Relaxed structures from a DFT study of the L10 TiAl(101) / 7.2 O atoms per nm² / L10 TiAl(101) junction

They can include metastable forms and reference structures, such as a clean host or a free molecule. Learned potentials proposed many of the starting structures, and made any amorphous part.

The stack (Al50O5Ti50), relaxed in r2SCAN under constraints:
105
Lattice="7.4861 0 0 -3.0761 9.2798 0 0 0 35" pbc="T T F"
Ti 4.132 0.443 6.5
Al 6.819 1.371 6.5
Ti 2.02 2.299 6.5
Al 4.707 3.227 6.5
Ti -0.093 4.155 6.5
Al 2.594 5.083 6.5
Ti 5.281 6.011 6.5
Al 0.482 6.939 6.5
Ti 3.169 7.867 6.5
Al -1.631 8.795 6.5
Al 5.763 0.169 8.812
Ti 0.964 1.097 8.812
Al 3.65 2.025 8.812
Ti 6.337 2.953 8.812
Al 1.538 3.881 8.812
Ti 4.225 4.809 8.812
Al -0.574 5.737 8.812
Ti 2.112 6.665 8.812
Al 4.799 7.593 8.812
Ti 0 8.521 8.812
Al 2.595 0.822 11.126
Ti 5.279 1.748 11.112
Al 0.483 2.678 11.126
Ti 3.167 3.603 11.112
Al 5.856 4.534 11.126
Ti 1.055 5.459 11.112
Al 3.744 6.39 11.126
Ti -1.058 7.315 11.112
Al 1.631 8.246 11.126
Ti 4.316 9.171 11.112
Ti 4.242 0.564 13.449
Al 6.929 1.493 13.433
Ti 2.129 2.42 13.449
Al 4.817 3.349 13.433
Ti 0.017 4.276 13.449
Al 2.705 5.205 13.433
Ti 5.391 6.132 13.449
Al 0.592 7.061 13.433
Ti 3.278 7.988 13.449
Al -1.52 8.917 13.433
Al 5.897 0.318 15.659
Al 3.785 2.174 15.659
Al 1.673 4.03 15.659
Al -0.44 5.886 15.659
Al -2.552 7.742 15.659
Ti 1.042 1.182 15.755
Ti 6.416 3.038 15.755
Ti 4.303 4.894 15.755
Ti 2.191 6.75 15.755
Ti 0.079 8.606 15.755
O 2.819 1.075 17.014
O 0.707 2.931 17.014
O -1.406 4.787 17.014
O 3.968 6.643 17.014
O 1.856 8.499 17.014
Ti 4.596 0.969 18.273
Ti 2.484 2.825 18.273
Ti 0.372 4.681 18.273
Ti -1.741 6.537 18.273
Ti 3.633 8.393 18.273
Al -0.259 1.833 18.369
Al 5.115 3.689 18.369
Al 3.002 5.545 18.369
Al 0.89 7.401 18.369
Al -1.222 9.257 18.369
Al 6.195 0.658 20.595
Ti 1.397 1.587 20.578
Al 4.083 2.514 20.595
Ti -0.716 3.443 20.578
Al 1.971 4.37 20.595
Ti 4.658 5.299 20.578
Al -0.142 6.226 20.595
Ti 2.546 7.155 20.578
Al -2.254 8.082 20.595
Ti 0.433 9.011 20.578
Ti 0.36 0.404 22.916
Al 3.044 1.329 22.902
Ti 5.733 2.26 22.916
Al 0.932 3.185 22.902
Ti 3.621 4.116 22.916
Al -1.181 5.041 22.902
Ti 1.508 5.972 22.916
Al 4.193 6.897 22.902
Ti -0.604 7.828 22.916
Al 2.08 8.753 22.902
Al 1.989 0.127 25.216
Ti 4.676 1.055 25.216
Al -0.124 1.983 25.216
Ti 2.563 2.911 25.216
Al 5.25 3.839 25.216
Ti 0.451 4.767 25.216
Al 3.138 5.695 25.216
Ti -1.662 6.623 25.216
Al 1.025 7.551 25.216
Ti 3.712 8.479 25.216
Al 6.306 0.781 27.528
Ti 1.507 1.709 27.528
Al 4.194 2.637 27.528
Ti -0.605 3.565 27.528
Al 2.081 4.493 27.528
Ti 4.768 5.421 27.528
Al -0.031 6.349 27.528
Ti 2.656 7.277 27.528
Al -2.143 8.205 27.528
Ti 0.543 9.133 27.528

The stack (Al50O5Ti50), relaxed in r2SCAN under constraints:
105
Lattice="7.4861 0 0 -3.0761 9.2798 0 0 0 35" pbc="T T F"
Ti 4.132 0.443 6.5
Al 6.819 1.371 6.5
Ti 2.02 2.299 6.5
Al 4.707 3.227 6.5
Ti -0.093 4.155 6.5
Al 2.594 5.083 6.5
Ti 5.281 6.011 6.5
Al 0.482 6.939 6.5
Ti 3.169 7.867 6.5
Al -1.631 8.795 6.5
Al 5.763 0.169 8.812
Ti 0.964 1.097 8.812
Al 3.65 2.025 8.812
Ti 6.337 2.953 8.812
Al 1.538 3.881 8.812
Ti 4.225 4.809 8.812
Al -0.574 5.737 8.812
Ti 2.112 6.665 8.812
Al 4.799 7.593 8.812
Ti 0 8.521 8.812
Al 2.591 0.815 11.129
Ti 5.28 1.732 11.097
Al 0.478 2.683 11.127
Ti 3.189 3.604 11.133
Al 5.853 4.533 11.135
Ti 1.057 5.488 11.125
Al 3.744 6.384 11.094
Ti -1.07 7.318 11.13
Al 1.627 8.243 11.128
Ti 4.321 9.181 11.126
Al 2.593 5.06 13.319
Al 6.913 1.492 13.433
Al 4.806 3.303 13.415
Al 0.543 7.043 13.449
Ti 3.269 7.973 13.437
Ti 4.238 0.56 13.457
Ti 2.101 2.382 13.464
Ti 0.009 4.3 13.477
Ti 5.39 6.115 13.483
Al -1.558 8.878 13.471
O 3.577 6.122 14.448
Al 5.933 0.273 15.665
Al 3.748 2.199 15.688
Ti 6.364 3.011 15.746
Al 1.591 3.995 15.695
Ti 0.137 8.655 15.742
Ti 1.051 1.21 15.767
Al -0.517 5.873 15.807
Ti 2.177 6.721 15.78
Al -2.483 7.761 15.934
Ti 4.299 4.906 16.003
O 2.742 0.99 16.942
O 0.59 2.909 16.92
O 1.869 8.422 16.881
Ti 4.293 0.486 18.24
Ti 2.113 2.517 18.23
Al 4.84 3.27 18.168
Ti -0.166 4.31 18.233
Al 2.574 5.243 18.172
Al 5.4 6.212 18.241
Ti 3.344 7.877 18.226
Ti -1.476 8.987 18.194
Al 6.894 1.377 18.313
Al 0.451 7.014 18.291
O 2.72 0.972 19.473
Ti 4.24 4.878 20.421
Al 5.853 0.188 20.544
Ti 6.359 2.981 20.516
Al 1.539 3.997 20.511
Ti 2.122 6.73 20.53
Al 4.882 7.681 20.523
Ti 0.973 1.157 20.59
Al 3.76 2.18 20.577
Al -0.551 5.793 20.573
Ti 0.075 8.565 20.619
Ti 5.287 1.773 22.834
Ti 3.191 3.657 22.811
Al 5.877 4.584 22.839
Al 3.787 6.437 22.828
Al 2.619 0.881 22.9
Al 0.504 2.742 22.855
Ti 1.096 5.519 22.873
Ti -1.029 7.361 22.855
Al 1.673 8.288 22.871
Ti 4.349 9.228 22.887
Ti 4.259 0.601 25.166
Al 6.946 1.529 25.166
Ti 2.147 2.457 25.166
Al 4.833 3.385 25.166
Ti 0.034 4.313 25.166
Al 2.721 5.241 25.166
Ti 5.408 6.169 25.166
Al 0.609 7.097 25.166
Ti 3.295 8.025 25.166
Al -1.504 8.953 25.166
Al 5.89 0.327 27.479
Ti 1.09 1.255 27.479
Al 3.777 2.183 27.479
Ti -1.022 3.111 27.479
Al 1.665 4.039 27.479
Ti 4.352 4.967 27.479
Al -0.448 5.895 27.479
Ti 2.239 6.823 27.479
Al -2.56 7.751 27.479
Ti 0.127 8.679 27.479

The stack (Al50O5Ti50), relaxed in r2SCAN under constraints:
105
Lattice="7.4861 0 0 -3.0761 9.2798 0 0 0 35" pbc="T T F"
Ti 4.132 0.443 6.5
Al 6.819 1.371 6.5
Ti 2.02 2.299 6.5
Al 4.707 3.227 6.5
Ti -0.093 4.155 6.5
Al 2.594 5.083 6.5
Ti 5.281 6.011 6.5
Al 0.482 6.939 6.5
Ti 3.169 7.867 6.5
Al -1.631 8.795 6.5
Al 5.763 0.169 8.812
Ti 0.964 1.097 8.812
Al 3.65 2.025 8.812
Ti 6.337 2.953 8.812
Al 1.538 3.881 8.812
Ti 4.225 4.809 8.812
Al -0.574 5.737 8.812
Ti 2.112 6.665 8.812
Al 4.799 7.593 8.812
Ti 0 8.521 8.812
Al 2.597 0.823 11.124
Ti 5.283 1.751 11.114
Al 0.483 2.681 11.125
Ti 3.172 3.606 11.115
Al 5.857 4.539 11.128
Ti 1.057 5.465 11.11
Al 3.747 6.39 11.124
Ti -1.06 7.318 11.125
Al 1.634 8.247 11.121
Ti 4.32 9.176 11.123
Ti 4.244 0.564 13.445
Al 6.926 1.504 13.434
Al 4.808 3.355 13.443
Al 2.706 5.199 13.416
Al 0.597 7.055 13.422
Ti 3.282 7.989 13.436
Ti 2.128 2.409 13.45
Ti 0.015 4.281 13.454
Ti 5.383 6.13 13.464
Al -1.536 8.901 13.456
Al 5.936 0.305 15.667
Al 3.783 2.172 15.684
Al 1.651 4.034 15.664
Al -0.45 5.905 15.678
Ti 2.18 6.727 15.745
Ti 0.14 8.614 15.725
Ti 1.053 1.211 15.758
Ti 6.387 3.061 15.766
Ti 4.26 4.897 15.794
Al 4.925 7.71 15.77
O 2.744 0.954 16.921
O 0.665 2.947 16.895
O -1.478 4.823 16.927
O 1.918 8.443 16.885
Ti -1.474 8.883 18.147
Ti 2.171 2.483 18.231
Al 2.681 5.22 18.214
Ti 3.378 7.871 18.239
Ti 4.301 0.493 18.251
Ti -0.025 4.288 18.305
Al 5.42 6.149 18.28
Al 6.918 1.358 18.381
Al 4.805 3.212 18.371
Al 0.523 7.005 18.392
O 2.666 0.873 19.424
Ti 4.339 4.895 20.509
Al 5.87 0.218 20.593
Ti 1.066 1.191 20.63
Ti -1.009 3.049 20.576
Al 1.646 3.979 20.578
Al -0.485 5.821 20.622
Ti 2.199 6.773 20.587
Al 4.911 7.676 20.568
Al 3.794 2.143 20.701
Ti 0.105 8.621 20.671
Ti 4.206 0.493 22.948
Al 6.887 1.434 22.902
Ti 2.1 2.35 22.926
Al 4.809 3.31 22.908
Ti 0.014 4.212 22.941
Al 2.695 5.138 22.875
Ti 5.377 6.078 22.882
Al 0.574 6.985 22.915
Ti 3.249 7.934 22.928
Al -1.563 8.851 22.9
Al 2.582 0.77 25.222
Ti 5.268 1.698 25.222
Al 0.469 2.626 25.222
Ti 3.156 3.554 25.222
Al 5.843 4.482 25.222
Ti 1.043 5.41 25.222
Al 3.73 6.338 25.222
Ti -1.069 7.266 25.222
Al 1.618 8.194 25.222
Ti 4.305 9.122 25.222
Al 5.75 0.116 27.534
Ti 0.951 1.044 27.534
Al 3.638 1.972 27.534
Ti 6.325 2.9 27.534
Al 1.525 3.828 27.534
Ti 4.212 4.756 27.534
Al -0.587 5.684 27.534
Ti 2.1 6.612 27.534
Al 4.787 7.54 27.534
Ti -0.013 8.468 27.534

The stack (Al50O5Ti50), relaxed in r2SCAN under constraints:
105
Lattice="7.4861 0 0 -3.0761 9.2798 0 0 0 35" pbc="T T F"
Ti 4.132 0.443 6.5
Al 6.819 1.371 6.5
Ti 2.02 2.299 6.5
Al 4.707 3.227 6.5
Ti -0.093 4.155 6.5
Al 2.594 5.083 6.5
Ti 5.281 6.011 6.5
Al 0.482 6.939 6.5
Ti 3.169 7.867 6.5
Al -1.631 8.795 6.5
Al 5.763 0.169 8.812
Ti 0.964 1.097 8.812
Al 3.65 2.025 8.812
Ti 6.337 2.953 8.812
Al 1.538 3.881 8.812
Ti 4.225 4.809 8.812
Al -0.574 5.737 8.812
Ti 2.112 6.665 8.812
Al 4.799 7.593 8.812
Ti 0 8.521 8.812
Al 2.594 0.82 11.109
Ti 5.275 1.744 11.104
Al 0.478 2.684 11.11
Ti 3.175 3.613 11.123
Al 5.859 4.535 11.124
Ti 1.058 5.462 11.118
Al 3.752 6.391 11.13
Ti -1.053 7.314 11.131
Al 1.635 8.242 11.124
Ti 4.32 9.18 11.115
Ti 4.21 0.571 13.43
Al 6.908 1.51 13.425
Ti 2.118 2.414 13.395
Al 4.806 3.36 13.428
Ti 0.042 4.287 13.435
Al 2.726 5.203 13.437
Al 0.586 7.045 13.448
Al -1.539 8.889 13.424
Ti 5.404 6.095 13.465
Ti 3.29 7.994 13.454
Ti 1.059 1.226 15.619
Al 5.907 0.304 15.654
Al 3.77 2.188 15.682
Ti 6.384 3.098 15.701
Al 1.629 4.024 15.677
Ti 2.188 6.762 15.724
Al 4.945 7.635 15.714
Ti 0.1 8.642 15.707
Al -0.495 5.87 15.798
Ti 4.282 4.913 15.908
O 1.85 8.472 16.849
O 2.653 0.981 16.915
O 0.527 2.806 16.933
O 7.313 0.198 17.078
Al 4.801 3.301 18.126
Al 2.553 5.256 18.142
Ti 4.227 0.518 18.204
Ti 2.113 2.556 18.2
Ti -0.184 4.328 18.204
Al 5.36 6.228 18.189
Ti 3.285 7.889 18.223
Ti -1.554 9.007 18.156
Al 6.835 1.499 18.344
Al 0.416 7.036 18.284
O 2.688 0.969 19.444
Ti 4.208 4.897 20.397
Al 5.823 0.201 20.505
Al 3.736 2.193 20.547
Ti 6.329 3.022 20.516
Al 1.513 4.005 20.487
Al -0.59 5.808 20.544
Ti 2.077 6.738 20.508
Al 4.846 7.697 20.484
Ti 0.948 1.174 20.565
Ti 0.031 8.579 20.614
Ti 5.257 1.777 22.807
Al 0.474 2.746 22.833
Ti 3.162 3.663 22.786
Al 5.841 4.593 22.816
Ti 1.061 5.521 22.842
Al 3.752 6.444 22.803
Ti -1.066 7.369 22.828
Al 1.64 8.291 22.848
Al 2.589 0.887 22.876
Ti 4.317 9.235 22.861
Ti 4.228 0.603 25.138
Al 6.915 1.531 25.138
Ti 2.116 2.459 25.138
Al 4.803 3.387 25.138
Ti 0.004 4.315 25.138
Al 2.69 5.243 25.138
Ti 5.377 6.171 25.138
Al 0.578 7.099 25.138
Ti 3.265 8.027 25.138
Al -1.534 8.955 25.138
Al 5.859 0.329 27.45
Ti 1.06 1.257 27.45
Al 3.747 2.185 27.45
Ti 6.434 3.113 27.45
Al 1.634 4.041 27.45
Ti 4.321 4.969 27.45
Al -0.478 5.897 27.45
Ti 2.209 6.825 27.45
Al 4.895 7.753 27.45
Ti 0.096 8.681 27.45

The stack (Al50O5Ti50), relaxed in r2SCAN under constraints:
105
Lattice="7.4861 0 0 -3.0761 9.2798 0 0 0 35" pbc="T T F"
Ti 4.132 0.443 6.5
Al 6.819 1.371 6.5
Ti 2.02 2.299 6.5
Al 4.707 3.227 6.5
Ti -0.093 4.155 6.5
Al 2.594 5.083 6.5
Ti 5.281 6.011 6.5
Al 0.482 6.939 6.5
Ti 3.169 7.867 6.5
Al -1.631 8.795 6.5
Al 5.763 0.169 8.812
Ti 0.964 1.097 8.812
Al 3.65 2.025 8.812
Ti 6.337 2.953 8.812
Al 1.538 3.881 8.812
Ti 4.225 4.809 8.812
Al -0.574 5.737 8.812
Ti 2.112 6.665 8.812
Al 4.799 7.593 8.812
Ti 0 8.521 8.812
Al 2.592 0.823 11.125
Ti 5.277 1.746 11.109
Al 0.477 2.681 11.123
Ti 3.165 3.603 11.105
Al 5.853 4.539 11.127
Ti 1.058 5.464 11.116
Al 3.748 6.39 11.126
Ti -1.053 7.32 11.134
Al 1.637 8.243 11.126
Ti 4.32 9.172 11.126
Ti 4.231 0.55 13.444
Al 6.922 1.5 13.42
Ti 2.115 2.422 13.442
Al 4.804 3.345 13.428
Al 2.701 5.204 13.412
Al 0.602 7.056 13.439
Ti 0.001 4.292 13.46
Ti 5.39 6.128 13.462
Ti 3.288 7.976 13.458
Al -1.529 8.891 13.465
Al 5.94 0.33 15.646
Ti 1.066 1.215 15.743
Al 3.782 2.152 15.66
Ti 6.408 3.062 15.73
Al 1.637 4.049 15.662
Ti 4.257 4.86 15.748
Al -0.449 5.919 15.68
Ti 2.214 6.735 15.77
Al 4.93 7.702 15.796
Ti 0.145 8.607 15.765
O 2.746 0.968 16.932
O 0.654 2.939 16.886
O 1.983 8.479 16.894
O 5.831 4.579 17.051
Ti 2.147 2.49 18.217
Al 2.637 5.244 18.199
Ti -1.537 8.976 18.155
Ti 4.302 0.53 18.267
Al 6.915 1.416 18.335
Al 4.793 3.334 18.273
Ti -0.033 4.311 18.288
Ti 5.222 6.165 18.275
Al 0.383 6.999 18.342
Al 3.297 8.008 18.279
O 2.688 0.953 19.472
Ti 6.355 3.006 20.522
Ti 4.224 4.85 20.536
Ti 2.15 6.777 20.498
Al 5.824 0.25 20.598
Ti 0.983 1.238 20.617
Al 3.746 2.161 20.635
Al 1.557 4.022 20.555
Al -0.581 5.815 20.578
Al 4.864 7.706 20.557
Ti 0.012 8.561 20.633
Al 2.61 0.895 22.929
Ti 5.283 1.816 22.89
Al 0.486 2.773 22.891
Ti 3.16 3.665 22.869
Al 5.876 4.611 22.88
Ti 1.098 5.56 22.883
Al 3.774 6.468 22.867
Ti -1.025 7.387 22.923
Al 1.659 8.321 22.887
Ti 4.333 9.242 22.873
Ti 4.246 0.627 25.201
Al 6.933 1.555 25.201
Ti 2.133 2.483 25.201
Al 4.82 3.411 25.201
Ti 0.021 4.339 25.201
Al 2.708 5.267 25.201
Ti 5.395 6.195 25.201
Al 0.595 7.123 25.201
Ti 3.282 8.051 25.201
Al -1.517 8.979 25.201
Al 5.876 0.353 27.513
Ti 1.077 1.281 27.513
Al 3.764 2.209 27.513
Ti -1.035 3.137 27.513
Al 1.652 4.065 27.513
Ti 4.338 4.993 27.513
Al -0.461 5.921 27.513
Ti 2.226 6.849 27.513
Al -2.573 7.777 27.513
Ti 0.113 8.705 27.513

The stack (Al50O5Ti50), relaxed in r2SCAN under constraints:
105
Lattice="7.4861 0 0 -3.0761 9.2798 0 0 0 35" pbc="T T F"
Ti 4.132 0.443 6.5
Al 6.819 1.371 6.5
Ti 2.02 2.299 6.5
Al 4.707 3.227 6.5
Ti -0.093 4.155 6.5
Al 2.594 5.083 6.5
Ti 5.281 6.011 6.5
Al 0.482 6.939 6.5
Ti 3.169 7.867 6.5
Al -1.631 8.795 6.5
Al 5.763 0.169 8.812
Ti 0.964 1.097 8.812
Al 3.65 2.025 8.812
Ti 6.337 2.953 8.812
Al 1.538 3.881 8.812
Ti 4.225 4.809 8.812
Al -0.574 5.737 8.812
Ti 2.112 6.665 8.812
Al 4.799 7.593 8.812
Ti 0 8.521 8.812
Al 2.596 0.824 11.125
Ti 5.281 1.749 11.111
Al 0.484 2.68 11.125
Ti 3.169 3.605 11.111
Al 5.858 4.536 11.125
Ti 1.056 5.461 11.111
Al 3.745 6.392 11.125
Ti -1.056 7.317 11.111
Al 1.633 8.247 11.125
Ti 4.317 9.173 11.111
Ti 4.24 0.563 13.441
Al 6.931 1.496 13.438
Ti 2.128 2.419 13.441
Al 4.819 3.352 13.438
Ti 0.016 4.275 13.441
Al 2.706 5.208 13.438
Ti 5.389 6.131 13.441
Al 0.594 7.064 13.438
Ti 3.277 7.987 13.441
Al -1.518 8.919 13.438
Al 5.891 0.311 15.649
Al 3.779 2.167 15.649
Al 1.666 4.023 15.649
Al -0.446 5.879 15.649
Al -2.558 7.735 15.649
Ti 1.032 1.17 15.777
Ti 6.406 3.026 15.777
Ti 4.293 4.882 15.777
Ti 2.181 6.738 15.777
Ti 0.068 8.594 15.777
O 2.853 1.114 17.021
O 0.741 2.97 17.021
O -1.372 4.826 17.021
O 4.002 6.682 17.021
O 1.889 8.538 17.021
Ti 4.692 1.077 18.244
Ti 2.579 2.933 18.244
Ti 0.467 4.789 18.244
Ti -1.645 6.645 18.244
Ti 3.728 8.501 18.244
Al 1.939 0.074 18.411
Al -0.174 1.93 18.411
Al 5.2 3.786 18.411
Al 3.088 5.642 18.411
Al 0.975 7.498 18.411
Al 6.258 0.73 20.61
Ti 1.48 1.683 20.606
Al 4.145 2.586 20.61
Ti -0.632 3.539 20.606
Al 2.033 4.442 20.61
Ti 4.742 5.395 20.606
Al -0.079 6.298 20.61
Ti 2.629 7.251 20.606
Al -2.192 8.154 20.61
Ti 0.517 9.107 20.606
Al 1.911 0.042 22.903
Ti 4.597 0.969 22.948
Al -0.202 1.898 22.903
Ti 2.484 2.825 22.948
Al 5.172 3.754 22.903
Ti 0.372 4.681 22.948
Al 3.06 5.61 22.903
Ti -1.741 6.537 22.948
Al 0.947 7.466 22.903
Ti 3.633 8.393 22.948
Ti 0.272 0.308 25.23
Al 2.959 1.236 25.23
Ti 5.645 2.164 25.23
Al 0.846 3.092 25.23
Ti 3.533 4.02 25.23
Al -1.266 4.948 25.23
Ti 1.421 5.876 25.23
Al 4.107 6.804 25.23
Ti -0.692 7.732 25.23
Al 1.995 8.66 25.23
Al 6.127 0.582 27.542
Ti 1.328 1.51 27.542
Al 4.015 2.438 27.542
Ti -0.784 3.366 27.542
Al 1.902 4.294 27.542
Ti 4.589 5.222 27.542
Al -0.21 6.15 27.542
Ti 2.477 7.078 27.542
Al -2.323 8.006 27.542
Ti 0.364 8.934 27.542

The stack (Al50O5Ti50), relaxed in r2SCAN under constraints:
105
Lattice="7.4861 0 0 -3.0761 9.2798 0 0 0 35" pbc="T T F"
Ti 4.132 0.443 6.5
Al 6.819 1.371 6.5
Ti 2.02 2.299 6.5
Al 4.707 3.227 6.5
Ti -0.093 4.155 6.5
Al 2.594 5.083 6.5
Ti 5.281 6.011 6.5
Al 0.482 6.939 6.5
Ti 3.169 7.867 6.5
Al -1.631 8.795 6.5
Al 5.763 0.169 8.812
Ti 0.964 1.097 8.812
Al 3.65 2.025 8.812
Ti 6.337 2.953 8.812
Al 1.538 3.881 8.812
Ti 4.225 4.809 8.812
Al -0.574 5.737 8.812
Ti 2.112 6.665 8.812
Al 4.799 7.593 8.812
Ti 0 8.521 8.812
Al 2.59 0.823 11.089
Ti 5.268 1.753 11.114
Al 0.479 2.678 11.128
Ti 3.169 3.606 11.12
Al 5.854 4.531 11.137
Ti 1.056 5.446 11.113
Al 3.746 6.394 11.131
Ti -1.032 7.324 11.133
Al 1.634 8.242 11.129
Ti 4.317 9.197 11.125
Al -1.638 8.792 13.323
Ti 4.229 0.552 13.431
Al 6.879 1.487 13.433
Ti 2.118 2.431 13.431
Al 2.703 5.202 13.431
Al 0.587 7.017 13.425
Al 4.788 3.314 13.471
Ti 0.021 4.26 13.481
Ti 5.391 6.114 13.491
Ti 3.259 8.003 13.488
O 2.412 0.627 14.441
Al 5.833 0.319 15.687
Ti 6.466 3.059 15.743
Al 1.727 4.022 15.661
Al -0.437 5.867 15.692
Ti 2.171 6.753 15.729
Al 4.87 7.708 15.706
Ti 1.002 1.123 15.813
Ti 4.342 4.931 15.755
Ti 0.018 8.578 15.827
Al 3.835 2.231 15.984
O -1.439 4.725 16.948
O 3.886 6.564 16.95
O 1.671 8.289 17.031
O 0.467 2.648 17.08
Al -1.492 8.939 18.239
Ti 4.275 0.624 18.274
Al 6.928 1.487 18.332
Ti 2.166 2.427 18.271
Al 4.791 3.325 18.349
Ti 0.075 4.293 18.294
Al 2.68 5.165 18.335
Ti 5.433 6.161 18.29
Al 0.597 7.07 18.337
Ti 3.293 8.048 18.295
Ti -1.015 3.112 20.537
Ti 4.377 4.977 20.54
Ti 2.274 6.823 20.541
Al -2.523 7.769 20.547
Al 5.904 0.329 20.578
Ti 1.107 1.258 20.57
Al 3.788 2.183 20.594
Al 1.685 4.03 20.579
Al -0.423 5.893 20.575
Ti 0.157 8.688 20.574
Ti 0.078 0.074 22.881
Al 2.758 1.002 22.883
Ti 5.445 1.926 22.883
Al 0.64 2.86 22.88
Ti 3.332 3.789 22.883
Al -1.466 4.713 22.875
Ti 1.226 5.65 22.887
Al 3.911 6.568 22.875
Ti -0.888 7.502 22.882
Al 1.797 8.423 22.879
Ti 4.391 0.729 25.19
Al -0.408 1.657 25.19
Ti 2.279 2.585 25.19
Al 4.966 3.513 25.19
Ti 0.166 4.441 25.19
Al 2.853 5.369 25.19
Ti -1.946 6.297 25.19
Al 0.741 7.225 25.19
Ti 3.428 8.153 25.19
Al -1.372 9.081 25.19
Al 6.022 0.455 27.502
Ti 1.223 1.383 27.502
Al 3.909 2.311 27.502
Ti -0.89 3.239 27.502
Al 1.797 4.167 27.502
Ti 4.484 5.095 27.502
Al -0.315 6.023 27.502
Ti 2.371 6.951 27.502
Al -2.428 7.879 27.502
Ti 0.259 8.807 27.502

The stack (Al50O5Ti50), relaxed in r2SCAN under constraints:
105
Lattice="7.4861 0 0 -3.0761 9.2798 0 0 0 35" pbc="T T F"
Ti 4.132 0.443 6.5
Al 6.819 1.371 6.5
Ti 2.02 2.299 6.5
Al 4.707 3.227 6.5
Ti -0.093 4.155 6.5
Al 2.594 5.083 6.5
Ti 5.281 6.011 6.5
Al 0.482 6.939 6.5
Ti 3.169 7.867 6.5
Al -1.631 8.795 6.5
Al 5.763 0.169 8.812
Ti 0.964 1.097 8.812
Al 3.65 2.025 8.812
Ti 6.337 2.953 8.812
Al 1.538 3.881 8.812
Ti 4.225 4.809 8.812
Al -0.574 5.737 8.812
Ti 2.112 6.665 8.812
Al 4.799 7.593 8.812
Ti 0 8.521 8.812
Al 2.598 0.826 11.116
Ti 5.284 1.753 11.132
Al 0.486 2.682 11.116
Ti 3.172 3.609 11.132
Al 5.859 4.538 11.116
Ti 1.06 5.465 11.132
Al 3.747 6.394 11.116
Ti -1.053 7.321 11.132
Al 1.634 8.25 11.116
Ti 4.321 9.177 11.132
Ti 4.234 0.556 13.428
Al 6.932 1.497 13.433
Ti 2.121 2.412 13.428
Al 4.82 3.353 13.433
Ti 0.009 4.268 13.428
Al 2.707 5.209 13.434
Ti 5.382 6.124 13.428
Al 0.595 7.065 13.433
Ti 3.27 7.979 13.428
Al -1.518 8.921 13.433
Al 5.935 0.362 15.718
Ti 1.104 1.253 15.68
Al 3.823 2.218 15.718
Ti -1.009 3.109 15.68
Al 1.71 4.074 15.718
Ti 4.365 4.965 15.68
Al -0.402 5.93 15.718
Ti 2.253 6.821 15.68
Al -2.515 7.786 15.717
Ti 0.14 8.677 15.68
O 2.123 0.282 17.21
O 0.011 2.138 17.21
O 5.384 3.994 17.21
O 3.272 5.85 17.21
O 1.159 7.706 17.21
Ti 0.272 0.304 18.223
Ti 5.645 2.16 18.223
Ti 3.533 4.016 18.223
Ti 1.421 5.872 18.223
Ti -0.692 7.728 18.223
Al 3.042 1.328 18.443
Al 0.93 3.184 18.443
Al -1.182 5.04 18.443
Al 4.191 6.896 18.443
Al 2.079 8.752 18.443
Al 6.226 0.693 20.639
Ti 1.434 1.629 20.649
Al 4.114 2.549 20.639
Ti -0.679 3.485 20.649
Al 2.002 4.405 20.639
Ti 4.695 5.341 20.649
Al -0.111 6.261 20.639
Ti 2.583 7.197 20.649
Al -2.223 8.117 20.639
Ti 0.47 9.053 20.649
Al 1.906 0.038 22.956
Ti 4.593 0.967 22.963
Al -0.206 1.894 22.956
Ti 2.481 2.823 22.963
Al 5.167 3.75 22.956
Ti 0.368 4.679 22.963
Al 3.055 5.606 22.956
Ti -1.744 6.535 22.963
Al 0.942 7.462 22.956
Ti 3.63 8.391 22.963
Ti 0.276 0.314 25.266
Al 2.963 1.242 25.266
Ti 5.65 2.17 25.266
Al 0.85 3.098 25.266
Ti 3.537 4.026 25.266
Al -1.262 4.954 25.266
Ti 1.425 5.882 25.266
Al 4.112 6.81 25.266
Ti -0.688 7.738 25.266
Al 1.999 8.666 25.266
Al 6.132 0.589 27.578
Ti 1.332 1.517 27.578
Al 4.019 2.445 27.578
Ti -0.78 3.373 27.578
Al 1.907 4.301 27.578
Ti 4.593 5.228 27.578
Al -0.206 6.156 27.578
Ti 2.481 7.084 27.578
Al -2.318 8.012 27.578
Ti 0.369 8.94 27.578
